DFT results

## SiO₂ (amorphous, ordinary density, from bond switching), one CH4 molecule, at rest in the deepest energy well of a single cell, centered 2.83 Å from the closest atom of the undisturbed matrix, with a closest contact of 2.39 Å between H and O
r2SCAN+rVV10 results
remark: the glass is a bond-switching model
net charge of the molecule from Bader analysis: 0.01 e
length of the molecule's longest bond: 1.092 Å
maximum displacement d_max of any glass atom: 0.15 Å
E_strain (glass): 0.03 eV